Computed values

LaCo2SiGe [I4mm] by DFT-r2SCAN → lattice constant a 3.980 Å, lattice constant c 10.42 Å, density 7.192 g/cm³, mean distance to the nearest neighbour 2.456 Å
CsKBaMnBr6 [P3m1] by DFT-HSE06 → calculated band gap 4.24 eV